Calculated properties

Crystal; Space group; System; Functional; Remark; Result
4H-carborundum; No. 186; Si-site Re, 4H polytype, charge +1, spin 1, on the quasi-cubic site of Si, about C3v symmetry, nucleus: C with 3 Si at 1.89 to 1.91 Å and 1 Re at 1.97 Å, 1.97 Å from the atom with the most spin, mean of 3 alike; PBEsol on HSE06 geometries; -; "carbon-13 contact hyperfine coupling -9.11 MHz; ¹³C anisotropic hyperfine parameter b (A∥ = a + 2b) -0.78 MHz; Voronoi spin population of the atom 0.065 electrons"
diamond (carbon); -; substitutional Mo impurity, charge +1, spin 1/2, about C2v symmetry, nucleus: C with 4 C at 1.52 to 1.55 Å, 3.91 Å from the atom with the most spin, mean of 4 alike; r²SCAN on HSE06 geometries; in a test radical the isotropic part was over 25% off the all-electron value; "carbon-13 contact hyperfine coupling 2.49 MHz; ¹³C anisotropic hyperfine parameter b (A∥ = a + 2b) 0.64 MHz"